Task: estimate the rVV10 result for a freestanding sheet of scandium tribromide (ScBr₃) [No. 148] (3 layers).
Answer: electron affinity (EA) 4.4 eV

Q: What does DFT (r2SCAN) give for the (010) surface of CdZn4S5 [Imm2] (9.6 Å film)?
A: The electron affinity (EA) is 3.6 eV.

Task: estimate the optB88-vdW result for a freestanding sheet of W₂Mo₃S₅Se₅ [No. 8] (1 layer) (remark: doubtful).
Answer: electron affinity (EA) 4.2 eV

Task: estimate the DFT (r2SCAN) result for the (010) face of MgHg₄STe₄ [No. 44] (9.1 Å film).
Answer: electron affinity (EA) 4.1 eV

Task: estimate the DFT (r2SCAN) result for the (010) face of HgZn₄S₂Te₃ [No. 8] (4.1 Å film).
Answer: electron affinity (EA) 3.2 eV

Q: What does mTASK give for the (110) face of Ba₂GeO₂Te₂ [No. 11] (9.3 Å film)?
A: The electron affinity (EA) is 1.0 eV.

Q: What does DFT (LDA) give for the (100) face of Cs₂Te₃ [No. 71] (8.8 Å film)?
A: The electron affinity (EA) is 3.1 eV.

Q: What does DFT (PBEsol) give for the (112̄0) face of ordered Mg₀.₂Cd₀.₈S [No. 160] (8.2 Å film)?
A: The electron affinity (EA) is 4.2 eV.

Task: estimate the DFT (r2SCAN) result for the (100) face of Pb₄CdTe₅ [No. 12] (15.4 Å film).
Answer: electron affinity (EA) 3.8 eV

Task: estimate the DFT (r2SCAN) result for a neutral vacant bismuth site (next to 3 I, 2 S and 1 Te) in a sheet of Bi₂STeI₂ (36-atom cell) (remark: doubtful).
Answer: electron affinity (EA) 5.2 eV

Task: estimate the HISS result for the (010) surface of AgCuSnTe3 [P21/m] (6.4 Å film) (remark: doubtful: this k-mesh is coarse for a metal).
Answer: electron affinity (EA) 4.9 eV

Q: What does HSE12+SOC give for the (010) face of calcium tungsten oxide (CaWO₄) [No. 13] (5.8 Å film)?
A: The electron affinity (EA) is 2.4 eV.